Calculated properties

low-density amorphous InGaZnO4 (5.53 g/cm³), Zn atom (bonded to 4 O; 3.09 Å from the defect) at interstitial H (charge +1; as a hydroxyl; nearest metals Zn at 2.5 Å, Ga at 2.7 Å, In at 2.8 Å, Zn at 2.9 Å and Zn at 3.0 Å) by LAK on r²SCAN geometries (remark: such values missed their lab check; a learned potential made the glass; the sign means little, as η is near 1) -> ⁶⁷Zn quadrupolar coupling constant C_Q 18.8 MHz
amorphous 3:1:2 indium-gallium-zinc oxide, Zn atom (neighbours O at 1.93, 1.95 and 2.04 Å; H at 1.63 Å; nearest metal Zn at 2.88 Å; 1.63 Å from the defect) at an O vacancy holding one H (charge -1; as H on metal; the missing O was bonded to 2 In, 1 Ga and 1 Zn; nearest metals Zn at 1.9 Å, Ga at 2.0 Å, In at 2.1 Å, In at 2.4 Å and Ga at 3.4 Å) by LAK on r²SCAN geometries (remark: such values missed their lab check; a learned potential made the glass; it may ionize in a larger cell; metals trap two of the electrons, and in HSE06 such forms are almost never as stable as charge +1) -> ⁶⁷Zn quadrupolar coupling constant C_Q 15.1 MHz, EFG asymmetry parameter η 0.41
amorphous 1:3:6 indium-gallium-zinc oxide, Zn atom (bonded to 4 O at 1.92 to 2.15 Å), quenched structure 4, no defects by LAK on r²SCAN geometries (remark: such values missed their lab check; a learned potential made the glass) -> ⁶⁷Zn quadrupolar coupling constant C_Q 25.5 MHz
amorphous 1:1:4 indium-gallium-zinc oxide, Zn atom (bonded to 3 O; 3.77 Å from the defect) at interstitial H (charge +1; as a hydroxyl; nearest metals Zn at 2.3 Å, Zn at 2.5 Å, Zn at 2.5 Å, In at 2.6 Å and Ga at 2.7 Å) by LAK on r²SCAN geometries (remark: such values missed their lab check; a learned potential made the glass) -> ⁶⁷Zn quadrupolar coupling constant C_Q 44.5 MHz
amorphous 5:1:6 indium-gallium-zinc oxide, Zn atom (bonded to 4 O at 1.93 to 2.09 Å), quenched structure 3, no defects by HSE06 on r²SCAN geometries (remark: such values missed their lab check; a learned potential made the glass) -> ⁶⁷Zn quadrupolar coupling constant C_Q -18.2 MHz
amorphous In-Ga-Zn oxide (In:Ga:Zn = 2:1:2), Zn atom (bonded to 4 O at 1.93 to 2.05 Å), defect-free, quenched sample 4 by r²SCAN with semicore states (remark: such values missed their lab check; a learned potential made the glass; the sign means little, as η is near 1) -> ⁶⁷Zn quadrupolar coupling constant C_Q -18.1 MHz
amorphous 1:1:2 indium-gallium-zinc oxide, Zn atom (bonded to 4 O at 1.96 to 2.06 Å), quenched structure 3, no defects by LAK on r²SCAN geometries (remark: such values missed their lab check; a learned potential made the glass) -> ⁶⁷Zn quadrupolar coupling constant C_Q 12.1 MHz
amorphous indium zinc oxide with an atomic In:Zn ratio of 1:5, Zn atom (with a share of the trapped electrons; neighbours O at 2.00, 2.00 and 2.04 Å; nearest metal Zn at 2.56 Å; 1.87 Å from the defect) at an O vacancy (charge 0; the missing O was bonded to 4 Zn; nearest metals Zn at 1.7 Å, Zn at 1.9 Å, Zn at 2.1 Å, Zn at 2.8 Å and Zn at 2.9 Å) by r²SCAN (remark: such values missed their lab check; a learned potential made the glass; it may ionize in a larger cell) -> ⁶⁷Zn quadrupolar coupling constant C_Q 17.2 MHz, EFG asymmetry parameter η 0.27
amorphous indium zinc oxide with an atomic In:Zn ratio of 1:3, Zn atom (bonded to 4 O and 1 H; to 5 O without the defect; 1.82 Å from the defect) at an O vacancy holding one H (charge +1; as H on metal; the missing O was bonded to 2 In and 2 Zn; nearest metals Zn at 1.8 Å, Zn at 2.3 Å, In at 2.5 Å, In at 2.6 Å and Zn at 2.8 Å) by HSE06 on r²SCAN geometries (remark: such values missed their lab check; a learned potential made the glass) -> ⁶⁷Zn quadrupolar coupling constant C_Q 14.1 MHz
amorphous 5:1:3 indium-gallium-zinc oxide, Zn atom (bonded to 5 O; 3.95 Å from the defect) at an O vacancy holding one H (charge -1; as H on metal; the missing O was bonded to 1 Ga and 2 Zn; nearest metals Zn at 2.0 Å, Zn at 2.0 Å, Ga at 2.1 Å, In at 2.6 Å and Ga at 3.3 Å) by HSE06 on r²SCAN geometries (remark: such values missed their lab check; a learned potential made the glass; metals trap two of the electrons, and in HSE06 such forms are almost never as stable as charge +1) -> ⁶⁷Zn quadrupolar coupling constant C_Q 14.4 MHz
amorphous 1:3:2 indium-gallium-zinc oxide, Zn atom (bonded to 4 O; 3.38 Å from the defect) at an O vacancy holding one H (charge +1; as H on metal; the missing O was bonded to 1 In and 2 Ga; nearest metals Ga at 1.9 Å, Ga at 1.9 Å, In at 2.7 Å, Zn at 3.4 Å and In at 3.5 Å) by HSE06 on r²SCAN geometries (remark: such values missed their lab check; a learned potential made the glass) -> ⁶⁷Zn quadrupolar coupling constant C_Q 18.0 MHz
amorphous 2:3:1 indium-gallium-zinc oxide, Zn atom (bonded to 6 O at 2.00 to 2.46 Å), quenched structure 1, no defects by HSE06 on r²SCAN geometries (remark: such values missed their lab check; a learned potential made the glass) -> ⁶⁷Zn quadrupolar coupling constant C_Q 22.4 MHz